Calculated properties

When the reaction NH3* → NH2* + H* on Al/Ni-terminated NiAl(110) is calculated with rev-vdW-DF2 (remark: not checked against measurements), the Δ<sub>r</sub>E for separately adsorbed species is 0.12 eV.

When SiH* → H* + Si* on Rh(111) is calculated with optB88-vdW//rev-vdW-DF2 (remark: not checked against measurements), the Δ<sub>r</sub>E for separately adsorbed species is -0.10 eV.